| compound | symmetry | functional | remark | net magnetic moment μ [Bohr magnetons per atom] |
|---|---|---|---|---|
| Sr2BN2F | Pnma | DFT (r2SCAN) | - | 0.00 |
| Sc2Co3Si5 | P4/mnc | DFT (PBEsol) | - | 0.00 |
| inverse perovskite PbBa₃O | Pm-3m, no. 221 | r2SCAN+rVV10 | - | 0.00 |
| PbBrCl | Pnma, no. 62 | r2SCAN+rVV10 | - | 0.00 |
| CoO₂ | P-3m1, no. 164 | DFT (PBE) | - | 0.00 |
| α-ZnSO₄ | - | DFT (r2SCAN) | - | 0.00 |
| Ga₅IrTi₃ | P-62m, no. 189 | DFT (r2SCAN) | - | 0.00 |
| PbFCl-type SrBrF | - | DFT (r2SCAN) | - | 0.00 |
| hcp Zn | P63/mmc | DFT (r2SCAN) | - | 0.00 |
| Sb3TeI7 | P3m1 | r2SCAN+D4 | - | 0.00 |
| MgCaF₄ | I4₁/a, no. 88 | DFT (r2SCAN) | - | 0.00 |
| Rh₂V₂Mg | I4/mmm, no. 139 | DFT (PBEsol) | - | 0.00 |
| BaSiAs₂ | I-4m2, no. 119 | DFT (r2SCAN) | - | 0.00 |
| Sc₂Ba₃Na₂O₅Se₂ | I4/mmm, no. 139 | DFT (r2SCAN) | - | 0.00 |
| Ni₂TiP₂ | P-3m1, no. 164 | DFT (r2SCAN) | - | 0.07 |
| PtRb₂I₄Cl₂ | I4/mmm, no. 139 | hybrid DFT (HSE06) | - | 0.00 |
| Al₄ErSr | P6/mmm, no. 191 | DFT (r2SCAN) | 4f moments left out | 0.00 |
| AcOSe | Cmce, no. 64 | DFT (r2SCAN) | - | 0.00 |
| AgLiO₂ | Cmme, no. 67 | r2SCAN+rVV10 | - | 0.00 |
| CuK₂Sb | Cmcm, no. 63 | r2SCAN+rVV10 | - | 0.00 |
| TmCuIn | P-62m | DFT (r2SCAN) | 4f moments left out | 0.00 |
| BaAuAs | P63/mmc | r2SCAN+rVV10 | - | 0.00 |
| Sr6Ni4Ga2O17 | C2 | r2SCAN+U | - | 0.00 |
| OsV₃Hf₂ | R-3m, no. 166 | DFT (r2SCAN) | - | 0.00 |